Simulation summary

Er7Si2Po2 (space group Imm2) was studied in r2SCAN (remark: 4f moments left out), where its magnetization M equals 0.2 Bohr magnetons per atom.
MoIr6Sn (space group P-6m2) was studied in PBE, where its magnetization M equals 0.0 Bohr magnetons per atom.
Fe2O5C (space group Cmm2) was studied in PBE, where its magnetization M equals 0.0 Bohr magnetons per atom.
Within r2SCAN+rVV10, Tl3VO6 (space group Cm) is found to have a magnetization M of 0.0 Bohr magnetons per atom.
As4TeSe2 (space group Cm) was studied in r2SCAN+rVV10, where its magnetization M equals 0.0 Bohr magnetons per atom.
CuTiH (space group P4/nmm) was studied in r2SCAN, where its magnetization M equals 0.0 Bohr magnetons per atom.
Ba2EuWO6 (space group Fm-3m) was studied in r2SCAN, where its magnetization M equals 0.7 Bohr magnetons per atom.
Th5C3H4 (space group Immm) was studied in r2SCAN, where its magnetization M equals 0.1 Bohr magnetons per atom.
Co3UC (space group Pm-3m) was studied in r2SCAN, where its magnetization M equals 0.2 Bohr magnetons per atom.
Be4VTi (space group P-3m1) was studied in r2SCAN, where its magnetization M equals 0.0 Bohr magnetons per atom.
VCuS2 (space group P6_3mc) was studied in r2SCAN, where its magnetization M equals 0.0 Bohr magnetons per atom.
Within HSE06, HfRb2O2F2 (space group I4/mmm) is found to have a magnetization M of 0.0 Bohr magnetons per atom.
Mg2BaNa2Ge2 (space group R-3m) was studied in PBE, where its magnetization M equals 0.0 Bohr magnetons per atom.
NaPbF3 (space group Cmcm) was studied in r2SCAN+rVV10, where its magnetization M equals 0.0 Bohr magnetons per atom.
Ti5AgSb3 (space group P63/mcm) was studied in PBEsol, where its magnetization M equals 0.0 Bohr magnetons per atom.
Li6BN3 (space group P6_3/m) was studied in r2SCAN, where its magnetization M equals 0.0 Bohr magnetons per atom.
Within r2SCAN, zircon-type samarium orthovanadate (remark: 4f moments left out) is found to have a magnetization M of 0.0 Bohr magnetons per atom.
TbPd4In3 (space group Im-3m) was studied in PBE (remark: 4f moments left out), where its magnetization M equals 0.0 Bohr magnetons per atom.
PdMnO4 (space group P2_1/c) was studied in r2SCAN+U+rVV10, where its magnetization M equals 0.0 Bohr magnetons per atom.
(C2H6O)2(Br2) (space group C2) was studied in r2SCAN+D4, where its magnetization M equals 0.0 Bohr magnetons per atom.
Within r2SCAN+D4, AlSeCl7 (space group R3m) is found to have a magnetization M of 0.0 Bohr magnetons per atom.
YbSbO4 (space group Pnc2) was studied in HSE06, where its magnetization M equals 0.2 Bohr magnetons per atom.
Fe2Se3S (space group Pm) was studied in r2SCAN+rVV10, where its magnetization M equals 0.0 Bohr magnetons per atom.
Within HSE06, yttrium sesquiselenide (space group C2/m) is found to have a magnetization M of 0.0 Bohr magnetons per atom.
Within r2SCAN, SrTl2 (space group P63/mmc) is found to have a magnetization M of 0.0 Bohr magnetons per atom.
Within r2SCAN+U, Co3Mn5O12 (space group R3) is found to have a magnetization M of 0.4 Bohr magnetons per atom.
Within r2SCAN+rVV10, Li5BO4 (space group Pbca) is found to have a magnetization M of 0.0 Bohr magnetons per atom.
Within PBE, SrS2O7 (space group C2/c) is found to have a magnetization M of 0.0 Bohr magnetons per atom.
CuNiGd2 (space group Amm2) was studied in r2SCAN, where its magnetization M equals 3.8 Bohr magnetons per atom.
Within r2SCAN+U, VGa4O8 (space group C2/m) (remark: the magnetic order is undecided) is found to have a magnetization M of 0.1 Bohr magnetons per atom.
Within r2SCAN+U, K3CrOF5 (space group P-1) is found to have a magnetization M of 0.0 Bohr magnetons per atom.
Within r2SCAN, BaTeO4 (space group I41/a) is found to have a magnetization M of 0.0 Bohr magnetons per atom.